η-carbide W6Fe6C, (100) face, outermost layer 2 Fe, subsurface W by r²SCAN => electron work function 4.38 eV
barium cobalt fluoride (BaCoF4) (Cc), (010) face, outermost layer F, subsurface F and Ba, from the bulk band edges by r²SCAN+U => CBM depth below vacuum 2.45 eV